Simulation summary

We ran our DFT code (PBE) on the Pt overlayer on Rh(111) (+1% applied strain) and found that its lowest energy of exchange with the subsurface layer is 0.29 eV, its offset of OH above the linear scaling relation is 0.13 eV, its ORR overpotential is 0.609 V and its dissolution potential U_diss is 1.33 V.

When Pd on Pt(111) at −1.7% strain and 50 °C is calculated with VASP (RPBE), the lowest energy of exchange with the subsurface layer is -0.07 eV, the adsorption energy (ΔE_ads) for CO is -1.40 eV, the frequency of the M–CO stretching mode for atop-bound CO is 442 cm⁻¹ and the C-O stretch freq. (CO, top site) is 2068 cm⁻¹.

We ran RPBE on the −1.5%-strained Pt/Ru(0001) surface at 3000 Pa and 300 °C and found that its lowest energy of exchange with the subsurface layer is 0.99 eV, its activation energy for O + H is 0.71 eV and its forward activation energy of the OH + H step is 0.29 eV.

We ran RPBE on the +2%-strained Rh/Ru(0001) surface at 10 Pa and 200 °C and found that its lowest energy of exchange with the subsurface layer is 0.46 eV, its activation energy for O + H is 1.18 eV and its forward activation energy of the OH + H step is 0.86 eV.

When Ir3Au/Ru(0001) under −1% strain at 130 °C and 10000 Pa is calculated with VASP (RPBE), the lowest energy of exchange with the subsurface layer is 0.08 eV, the forward activation energy of the OH + H step is 0.75 eV and the log10 of the cleaning time in s is 1.94.

When Ir3Ru/Ru(0001) under −1.2% strain at 160 °C and 10000 Pa is calculated with our DFT code (PBE), the lowest energy of exchange with the subsurface layer is 0.33 eV, the activation energy for O + H is 0.99 eV and the log10 of the cleaning time in s is -1.92.

We ran VASP (RPBE) on Pt3Sn/Re/Ru(0001) at −1.7% strain, 250 °C and found that its lowest energy of exchange with the subsurface layer is 1.73 eV, its adsorption energy (ΔE_ads) for CO is -0.214 eV, its frequency of the M–CO stretching mode for atop-bound CO is 483 cm⁻¹ and its C-O stretch freq. (CO, top site) is 2063 cm⁻¹.

When Cu/Ru(0001) at 230 °C and 3 Pa is calculated with RPBE, the lowest energy of exchange with the subsurface layer is 1.46 eV and the activation energy for O + H is 1.18 eV.